At the rev-vdW-DF2 level, the splitting of an adsorbed C₂H₄ molecule into 2 CH₂ adspecies on Al/Rh-terminated RhAl(110) (remark: not checked against measurements) shows an energy of reaction with all species adsorbed separately of 1.31 eV.
At the DFT-PBEsol level, HfO₂ (Pca2₁) doped with Ti at 6.25% of the cation sublattice ((001) film at -1% biaxial strain, one quasi-random Hf30Ti2O64 cell, uniform polarization reversal with the polar and spacer layers swapping roles) (remark: not checked against measurements) shows a barrier height for polarization switching of 79.8 meV per formula unit, an energy of the polarization-reversed state with respect to the starting state, for a fixed dopant arrangement of 0.0 meV per formula unit and a ferroelectric polarization P_s along c, half of the total reversal 2P_s of 58.2 μC/cm².
According to HISS, interstitial H in amorphous In-Ga-Zn oxide (In:Ga:Zn = 1:4:1) (Fermi level at the conduction band minimum, against ½H2) (remark: a learned potential made the glass; not checked against measurements) has a SD over samples of the formation energy at the ground-state site, q = +1 of 0.20 eV and a s.d. across samples of the lowest-energy-site defect formation energy (charge state -1, hydride-only data for charge state -1) of 0.29 eV.
According to r2SCAN+rVV10, a shorted parallel-plate capacitor made of (0001)-oriented WZ AlN and (111)-oriented, vanadium-terminated VN electrodes (8 cation planes thick, rock-salt VN strained to fit the film, abrupt single-domain model, planes counted from the interface that the polarization points away from) (remark: not checked against measurements; the electrode is strained by up to 5.6%; an electrode reconstructed) has a cation ⟨q_Bader⟩ in cation layer 1 of 2.38 e, a cation ⟨q_Bader⟩ in cation layer 2 of 2.40 e, a cation ⟨q_Bader⟩ in cation layer 3 of 2.40 e, a cation ⟨q_Bader⟩ in cation layer 4 of 2.40 e, a cation ⟨q_Bader⟩ in cation layer 5 of 2.40 e and a cation ⟨q_Bader⟩ in cation layer 6 of 2.40 e.
At the optB88-vdW//PBE0-D3(BJ) level, the gas-phase reaction CH3CH2CH2CH2CH3 → CH3CH2CH2CH2 + CH3 (remark: not checked against measurements) shows a ΔH_r(T = 298 K) of 358.1 kJ/mol.
According to r2SCAN on HSE06 geometries, Cu_C in C (Fd3̄m) (charge -2, spin 1/2, about Cs symmetry, nucleus: Cu with 6 C at 1.78 to 2.49 Å, part of the defect and with the most spin) has a net unpaired spin inside the atomic Voronoi polyhedron of 0.359 electrons.
According to B2GP-PLYP-D3(BJ)//ωB97X-D3(BJ), the gas-phase dissociative electron attachment e⁻ + SiCpCl → SiCp + Cl⁻ (remark: not checked against measurements) has a 0 K thermochemical threshold energy of 0.99 eV.
At the rev-vdW-DF2 level, one phosphorus atom incorporated on the molybdenum sublattice of Mo₃Si at 1.5 Å below the silicon-terminated (110) face (P relaxes off the site) (remark: this method missed its lab check on pure metals) shows a substitution energy of P for Mo (P referenced to gas-phase PH₃ minus 3/2 H₂, Mo to solid Mo) of -0.09 eV and a solute segregation energy (zero at the corresponding site 4.1 Å deep, negative where this site is more stable) of -0.74 eV.
At the rev-vdW-DF2//r2SCAN+rVV10 level, the etch step Br2(g) → Br (on 1 O and 2 Sr) + Br (on 2 Sr) (Br2 breaking its Br-Br bond) on clean SrO-terminated (001) surface of tetragonal SrTiO₃ (1.21 nm² cell) (remark: not checked against measurements) shows an energy change from the separated reactants to the product of -1.65 eV.
At the DFT (r2SCAN) level, a Ga atom (bonded to 6 O; 3.77 Å from the defect) at interstitial H (charge -1; as H on metal; nearest metals Ga at 1.6 Å, Ga at 2.1 Å, Ga at 2.8 Å, Ga at 2.8 Å and Ga at 3.5 Å) in a-Ga₂O₃ (remark: not checked against measurements; a learned potential made the glass; usually not the lowest form at this charge; without the cell's charged background, about 0.2 eV higher per unit of positive charge; with the core hole its sign may differ) shows an initial-state ΔBE(Ga 1s) vs. the Ga mean in the defect-free film of -0.45 eV and an initial-state gallium 1s core-electron binding energy minus that of the same atom without the defect of 0.05 eV.
At the optB88-vdW//rev-vdW-DF2 level, the reaction Hdmap* → dmap* + H* on Al-terminated θ-CuAl2(001) (Hdmap: 1-dimethylamino-2-propanol, dmap: 1-dimethylamino-2-propoxide) (remark: not checked against measurements) shows an energy of reaction with all species adsorbed separately of -1.41 eV.
According to LC-ωPBE-D3(BJ)/SMD//B3LYP-D4, the aqueous cleavage of the Si-N bond of SiCl(OH)2-NHSiH3 (a cluster model of nitride with leftover Cl) by OH⁻ (3 further explicit waters, etchant at 1 mol/L, associative path) (remark: this method missed its lab check) has a free energy of the pre-reaction complex with respect to the isolated reactants at 25 °C of -15.4 kJ/mol, a Gibbs energy of activation for TS1 measured from the separated reactants (Si-O formation and H transfer, 25 °C) of 43.0 kJ/mol, a Gibbs energy of the addition intermediate at 25 °C measured from the isolated reactants of -20.3 kJ/mol, a G(TS2) − ΣG(isolated reactants) for Si–N bond breaking with 2 H transfers at 25 °C of 47.9 kJ/mol and a free energy of the product complex with respect to the isolated reactants at 25 °C of -42.6 kJ/mol.
At the ωB97X-D3(BJ) level, gaseous Ru(CO)4(OH2) (name: aquatetracarbonylruthenium) shows a ∠(C–Ru–O)_max of 180 deg.
At the ωB97M-V//ωB97X-D3(BJ) level, the gas-phase dissociation AgCl(NH3)⁻ (in loosely held pieces) → Ag(NH3)⁻ (as loosely held pieces) + Cl (remark: not checked against measurements) shows an E_diss at 0 K of 3.69 eV.
According to rev-vdW-DF2, BHOH adsorbed on Mo(321) has a shortest interfacial B–Mo bond, adsorbate B to surface Mo of 2.27 angstrom, a shortest interfacial H–Mo bond, adsorbate H to surface Mo of 1.85 angstrom, a shortest interfacial O–Mo bond, adsorbate O to surface Mo of 2.27 angstrom, a d(B–H) in the adsorbate of 1.33 angstrom, a d(B–O) in the adsorbate of 1.48 angstrom and a d(O–H) in the adsorbate of 0.98 angstrom.
At the LAK on r2SCAN geometries level, an In atom (bonded to 6 O; 3.53 Å from the defect) at an O vacancy holding one H (charge -1; as H on metal; the missing O was bonded to 1 In, 1 Ga and 1 Zn; nearest metals In at 1.8 Å, Zn at 1.9 Å, Ga at 2.1 Å, In at 2.7 Å and In at 3.5 Å) in a-InGaZnO₄ (remark: such values missed their lab check, which had only other elements; a learned potential made the glass; it may ionize in a larger cell; metals trap two of the electrons, and in HSE06 such forms are almost never as stable as charge +1) shows a ¹¹⁵In nuclear quadrupole coupling constant (C_Q) of 108 MHz.
At the DFT (r2SCAN) level, Si on Hf's site next to interstitial N in monoclinic HfO2 (P21/c) (charge +2, C1 symmetry, atom: the defect's N, with 2 O and 1 Si as neighbours) shows a largest wavenumber from the one-atom partial Hessian (rest of the lattice frozen) of 1113 cm^-1, a single-atom vibrational frequency along the axis of intermediate stiffness with all other atoms frozen of 961 cm^-1 and a ν̃_E (softest axis, all other atoms fixed) of 334 cm^-1.
According to r2SCAN+rVV10, the band of the Sn-O stretch of OH bonded to Sn (mixed with the torsion of OH bonded to Sn; 6 modes per cell) on hydroxylated rutile SnO2(110), with 4.7 terminal OH and 4.7 bridging OH per nm² (1.3 nm² cell) (remark: not checked against measurements) has an out-of-plane IR intensity per cell of 150 km/mol.
According to transition-state theory on optB88-vdW//r2SCAN+rVV10, the reaction HfI4 → HfI3* + I* on a-Ta₂O₅ (4.7 OH/nm²) (1.27 nm² cell, gas at 10 Pa) (remark: r2SCAN+rVV10 missed its lab check on sticking probabilities; a lower path may exist; includes a surface proton's move; one patch of a glass that a learned potential made; the saddle covers only part of the step; the slab has a lower form; with estimated vibrations) has a common logarithm of the forward reaction rate coefficient (per second, from the adsorbed state) at 250 °C of 3.0.
According to RPBE//PBE0-D3(BJ), the gas-phase reaction Hf(CH3O)(MeCp)2(CH3) → Hf(MeCp)2(CH3) + CH3O (remark: not checked against measurements) has a ΔH_r(T = 298 K) of 375.0 kJ/mol.
According to DFT (r2SCAN), Ruᵢ in Ru₂Si (Pnma) (remark: this method missed its lab check on diffusion in compounds; its lowest form is Ru on Si's site plus Si interstitial; a lower path may exist) has a migration energy along a of 1.23 eV, a Q_a (E_f + E_m), stoichiometric crystal at 300 °C of 4.78 eV, a migration energy along a, referenced to the lowest-energy metastable state on the migration path of 0.63 eV and a saddle-point energy relative to the unreconstructed defect, along a of 0.63 eV.
According to r2SCAN + harmonic transition-state theory, a Ga dangling bond (backed by three N) near the interface of Si3N4 on the polar faces of GaN (0.6 Å into the GaN from interface 1, the Ga face, (0001), of GaN against Si3N4, total charge +1, reaction: Ga-H + H on an anion → bare Ga + H2) (remark: one path at one site in one model; only H's modes are counted; no tunnelling; not checked against measurements) has a KIE (k_H/k_D) of the forward reaction at 125 °C of 3.2, a KIE (k_H/k_D) of the forward reaction at 400 °C of 2.2, a reverse H/D kinetic isotope effect at 125 °C of 2.0 and a reverse H/D kinetic isotope effect at 400 °C of 1.9.
According to DFT (r2SCAN), zinc- and silicon-codoped wurtzite GaN, with 8.33% and 8.33% of cation sites occupied, respectively ((0001) film at 0% biaxial strain, one quasi-random Ga40Zn4Si4N48 cell) (remark: not checked against measurements) has a v_L along c at constant D of 8.17 km s⁻¹.
According to RPBE, Al substituting for Si at the coincidence interface of C54 TiSi2(001) with Si-terminated 3C-SiC(111) (one solute atom per 0.59 nm², matched at 3:7 surface cells, rotated by 10.7°, SiC strained by 1.6% and 1%, with a the shortest axis and c the longest) (remark: not checked against measurements; an idealized interface, with no sites tried inside the SiC) has an E_seg at the most stable segregation site, relative to a substitutional site in bulk TiSi₂ (negative if bound) of -0.80 eV.
According to RPBE//rev-vdW-DF2, the reaction Ni(Me-amd)2(g) → Ni(s) + 2 CH3NCCH2(g) + 2 HCN(g) + 3 H2(g) (Me-amd: N,N'-dimethylacetamidinate) (remark: this method missed its lab check, putting depositions too far uphill) has a ΔE_el for the reaction of 5.05 eV, a reaction free energy at 200 °C with each gas at 1 bar of -0.07 eV, a reaction free energy at 300 °C with each gas at 1 bar of -0.94 eV and a reaction free energy at 400 °C with each gas at 1 bar of -1.82 eV.
At the hybrid DFT (HSE06) level, Ga,Sc-codoped polar orthorhombic (Pca2_1) ZrO₂ with Ga on 3.12% and Sc on 3.12% of the cation sites and compensating vacancies on 1.56% of the O sites (stress-free, one quasi-random Zr30GaScO63 cell) (remark: not checked against measurements) shows a calculated VBM–CBM gap (counting any defect levels) of 5.12 eV.
At the rev-vdW-DF2 level, the reaction SiBrN(CH3)2* → SiN(CH3)2* + Br* on Si-terminated tetragonal MoSi2(112) (remark: this method missed its lab check) shows an activation barrier relative to the adsorbed reactant of 0.27 eV.
According to scalar-relativistic CCSD(T), a free pair of neutral lithium and boron atoms (lowest electronic state found, classical scattering by the repulsive part of the potential, by centre-of-mass energy) (remark: not checked against measurements) has a diffusion cross-section Q⁽¹⁾ at E = 100 eV of 0.730 Å², a diffusion cross-section Q⁽¹⁾ at E = 300 eV of 0.303 Å², a diffusion cross-section Q⁽¹⁾ at E = 1000 eV of 0.0867 Å² and a diffusion cross-section Q⁽¹⁾ at E = 3000 eV of 0.0209 Å².
At the HSE06 at r2SCAN's lattice level, C_O–N_O in quartz (SiO₂) (P3₂21) (charge +1, C1 symmetry) shows a d(C–N) at the defect of 1.323 angstrom.
According to optB88-vdW//rev-vdW-DF2, the dissociation of adsorbed CH₃CHCH into adsorbed CH₃CCH and H on Ru(101̄5) (remark: the same calculation in rev-vdW-DF2 missed its lab check) has an activation barrier relative to the adsorbed reactant of 0.17 eV.
According to DFT (r2SCAN), Hf₀.₂₅Zr₀.₇₅O₂ with the monoclinic P21/c structure, Sr acceptors on 3.12% of the cation sublattice, O-site vacancies (1.56%) providing charge compensation (stress-free, one quasi-random Zr24Hf7SrO63 cell) (remark: not checked against measurements) has a calculated VBM–CBM gap (counting any defect levels) of 4.14 eV.
At the r2SCAN+rVV10 level, the 8-cation-layer α-Al₂O₃(0001) slab (corundum, R3̄c) in vacuum (indexed on a 4.8 × 4.8 × 13.0 Å cell, with 1 × (3 O replaced by 2 N) on each face per 20 Å² cell) (remark: not checked against measurements; it may have no barrier to the lower form; only metastable) shows a d_1,2 (cation layers numbered from the higher-E_vac surface) of 1.431 angstrom, a d_2,3 (cation layers numbered from the higher-E_vac surface) of 2.102 angstrom, a d_3,4 (cation layers numbered from the higher-E_vac surface) of 2.220 angstrom, a d_4,5 (cation layers numbered from the higher-E_vac surface) of 2.151 angstrom, a d_5,6 (cation layers numbered from the higher-E_vac surface) of 2.134 angstrom and a d_6,7 (cation layers numbered from the higher-E_vac surface) of 2.341 angstrom.